DFT results

We ran HSE06 on the C_O–Sc_Hf pair in baddeleyite-type hafnium oxide (charge +1, spin 1, on the O site with 3 Hf at a mean 2.08 Å, about C1 symmetry, nucleus: O with 1 C at 1.32 Å, 1 Sc at 2.19 Å and 2 Hf at 2.32 to 2.76 Å, 1.32 Å from the atom with the most spin) (remark: the ground state is unsure) and found that its isotropic hyperfine parameter a for ¹⁷O is -14.1 MHz, its A_dip(¹⁷O) (A∥ = A_iso + 2A_dip) is 11.3 MHz, its CQ(¹⁷O) is -6.20 MHz, its electric field gradient asymmetry parameter is 0.48, its atomic spin population (Voronoi partitioning) is 0.268 electrons and its PAW-sphere s spin population of the atom is 0.004 electrons.

When the Sc_Mg–Ti_Mg pair in magnesium oxide (charge 0, spin 3/2, about C2v symmetry, nucleus: O with 5 Mg at 2.09 to 2.14 Å and 1 Sc at 2.13 Å, 3.55 Å from the atom with the most spin, mean of 2 alike) is calculated with DD-PBE0 on HSE06 geometries, the isotropic hyperfine parameter a for ¹⁷O is -0.66 MHz, the A_dip(¹⁷O) (A∥ = A_iso + 2A_dip) is -0.46 MHz, the CQ(¹⁷O) is 0.54 MHz and the atomic spin population (Voronoi partitioning) is 0.012 electrons.

We ran HSE06 on the Ca_Zr–F_O pair in monoclinic zirconia (charge 0, spin 1/2, on the O site with 3 Zr at a mean 2.09 Å, about C1 symmetry, nucleus: O with 2 Zr at 2.06 to 2.14 Å, 1 O at 2.13 Å and 1 Ca at 2.36 Å, with the most spin) (remark: this charge is never the stable one) and found that its isotropic hyperfine parameter a for ¹⁷O is -47.3 MHz, its A_dip(¹⁷O) (A∥ = A_iso + 2A_dip) is -96.9 MHz, its CQ(¹⁷O) is -10.7 MHz, its electric field gradient asymmetry parameter is 0.24, its atomic spin population (Voronoi partitioning) is 0.614 electrons and its PAW-sphere s spin population of the atom is 0.010 electrons.

We ran r2SCAN on HSE06 geometries on the Mg_Al–Si_Al pair in alpha-alumina (R-3c) (charge -1, spin 1/2, about C1 symmetry, nucleus: O with 1 Si at 1.73 Å and 3 Al at 1.89 to 2.09 Å, 1.73 Å from the atom with the most spin) (remark: this charge is never the stable one; in a test radical the isotropic part was over 25% off the all-electron value) and found that its isotropic hyperfine parameter a for ¹⁷O is -88.5 MHz and its A_dip(¹⁷O) (A∥ = A_iso + 2A_dip) is -6.89 MHz.

We ran PBEsol on HSE06 geometries on the Al_Ga–Be_Ga pair in beta-gallium oxide (charge 0, spin 1/2, on the Ga site with 4 O at a mean 1.84 Å and the Ga site with 6 O at a mean 2.00 Å, about C1 symmetry, nucleus: O with 1 Be at 2.01 Å and 2 Ga at 2.08 Å, with the most spin) and found that its isotropic hyperfine parameter a for ¹⁷O is -26.7 MHz, its A_dip(¹⁷O) (A∥ = A_iso + 2A_dip) is -97.1 MHz, its CQ(¹⁷O) is -8.75 MHz and its atomic spin population (Voronoi partitioning) is 0.672 electrons.

When P on Si's site next to Si on Hf's site in HfSiO4 (I41/amd) (charge 0, spin 1/2, about C1 symmetry, nucleus: O with 2 Si at 1.66 to 1.78 Å and 1 Hf at 2.36 Å, 1.78 Å from the atom with the most spin) is calculated with PBEsol on HSE06 geometries, the isotropic hyperfine parameter a for ¹⁷O is -98.8 MHz, the A_dip(¹⁷O) (A∥ = A_iso + 2A_dip) is -7.55 MHz, the CQ(¹⁷O) is -4.62 MHz and the atomic spin population (Voronoi partitioning) is 0.055 electrons.

When the F_O–Va_Si pair in zircon-type ZrSiO4 (charge 0, spin 1/2, about Cs symmetry, nucleus: O with 1 O at 1.31 Å and 2 Zr at 2.17 to 2.84 Å, with the most spin, mean of 2 alike) is calculated with PBEsol on HSE06 geometries, the isotropic hyperfine parameter a for ¹⁷O is -17.6 MHz, the A_dip(¹⁷O) (A∥ = A_iso + 2A_dip) is -81.3 MHz, the CQ(¹⁷O) is -13.2 MHz and the atomic spin population (Voronoi partitioning) is 0.485 electrons.

When Ru on Ti's site in tetragonal SrTiO3 (I4/mcm) (charge -1, spin 1/2, about C4h symmetry, nucleus: O with 2 Ti at 1.94 to 1.98 Å and 2 Sr at 2.66 to 2.69 Å, 4.26 Å from the atom with the most spin, mean of 4 alike) is calculated with PBEsol on HSE06 geometries (remark: some of the distortion may be the host's own), the isotropic hyperfine parameter a for ¹⁷O is -0.41 MHz, the A_dip(¹⁷O) (A∥ = A_iso + 2A_dip) is -0.98 MHz, the CQ(¹⁷O) is -0.56 MHz and the atomic spin population (Voronoi partitioning) is 0.006 electrons.

We ran PBEsol on HSE06 geometries on the W_Hf–Va_O pair in ordered Hf0.5Zr0.5O2 (Pc) (polar orthorhombic phase, Hf and Zr in alternate (001) planes, charge +3, spin 1/2, on the O site with 2 Hf and 2 Zr at a mean 2.19 Å, about C1 symmetry, nucleus: O with 1 W at 1.96 Å, 1 Hf at 2.07 Å and 1 Zr at 2.23 Å, 1.96 Å from the atom with the most spin) and found that its isotropic hyperfine parameter a for ¹⁷O is 1.68 MHz, its A_dip(¹⁷O) (A∥ = A_iso + 2A_dip) is -4.74 MHz, its CQ(¹⁷O) is -1.72 MHz and its atomic spin population (Voronoi partitioning) is 0.039 electrons.

When the Ge_La–O_i pair in A-type lanthanum oxide (charge 0, spin 1/2, about C1 symmetry, nucleus: O with 4 La at 2.31 to 2.62 Å, part of the defect, 5.65 Å from the atom with the most spin) is calculated with PBEsol on HSE06 geometries (remark: this charge is never the stable one), the isotropic hyperfine parameter a for ¹⁷O is 0.01 MHz, the A_dip(¹⁷O) (A∥ = A_iso + 2A_dip) is -0.06 MHz, the CQ(¹⁷O) is -1.49 MHz and the atomic spin population (Voronoi partitioning) is 0.000 electrons.

We ran HSE06 on Ni on Ge's site in rutile GeO2 (P42/mnm) (charge -1, spin 1/2, about D2h symmetry, nucleus: O with 2 Ge at 1.81 Å and 1 Ni at 2.00 Å, 2.0 Å from the atom with the most spin, mean of 2 alike) and found that its isotropic hyperfine parameter a for ¹⁷O is -88.0 MHz, its A_dip(¹⁷O) (A∥ = A_iso + 2A_dip) is -11.3 MHz, its CQ(¹⁷O) is 7.65 MHz, its electric field gradient asymmetry parameter is 0.45, its atomic spin population (Voronoi partitioning) is 0.065 electrons and its PAW-sphere s spin population of the atom is 0.010 electrons.